Calculated properties

bare RuAl(110) surface, surface Ru atom (bonded to 6 Al and 4 Ru, and to C of the adsorbate; 0.1 Å above the adsorbate-free surface's top heavy atom) beside reacted SiMe3(OMe) (split into C3H9OSi (on Al and Ru) and CH3 (on Al and Ru)), coverage = 1.00/nm2; r2SCAN ΔSCF on r2SCAN+rVV10 geometries (remark: its lab check passed, but had no case like this; other products may be lower); E$_{B}$(Ru 3d5/2) − E$_{B}$(substrate Ru 3d5/2) 0.12 eV; initial-state Ru 3d5/2 chemical shift referenced to the substrate signal 0.23 eV; final-state term of ΔE$_{B}$(Ru 3d5/2) relative to the substrate peak -0.11 eV